DFT results

Compound & Space group & Theory & Density of states at the Fermi level [per eV per atom] \\
\hline
Ba2Mg5Ga3 & No. 72 & r2SCAN & 0.61 \\